First-principles data

r2SCAN+rVV10 predicts that an isolated H adatom on W(100) (remark: this method missed its lab check on barriers; a lower route may have been missed; the slab's magnetism may be an artefact) has a hopping diffusion barrier in the second easiest direction of 0.643 eV.
GGA-PBEsol gives a single cobalt adatom on copper (110) subjected to 1.5% in-plane biaxial compression (remark: not checked against measurements) a hopping diffusion barrier in the second easiest direction of 1.690 eV and a barrier for exchange with a surface atom of 0.324 eV.
rev-vdW-DF2 predicts that an isolated Ru adatom on the bare GaAs(110) surface (remark: the same calculation in r2SCAN+rVV10 missed its lab check on barriers; the adatom is only metastable, as it can enter the surface; a lower site may have been missed; the adatom is metastable, as it's lower once it enters or rearranges the surface; it may sink or react before it hops; it lies within the top layers, so is no ordinary adatom; the saddle lies beneath the surface; assumes that the spin changes freely along the path; functionals disagree on its spin) has a hopping diffusion barrier in the second easiest direction of 0.991 eV.
r2SCAN+rVV10 gives an isolated W adatom on Ag(110) (remark: this method missed its lab check on barriers; the adatom is metastable, as it's lower once it enters or rearranges the surface) a hopping diffusion barrier in the second easiest direction of 1.319 eV and a barrier for exchange with a surface atom of 0.116 eV.
rev-vdW-DF2 gives an isolated S adatom on the bare InP(110) surface (remark: the same calculation in r2SCAN+rVV10 missed its lab check on barriers; probably depends on the cell's size) a hopping diffusion barrier in the second easiest direction of 0.826 eV.
HSE06//r2SCAN+rVV10 predicts that an isolated Pt adatom on the bare InAs(110) surface (remark: the same calculation in r2SCAN+rVV10 missed its lab check on barriers; the adatom is metastable, as it's lower once it enters or rearranges the surface; it may sink or react before it hops) has a hopping diffusion barrier in the second easiest direction of 1.047 eV.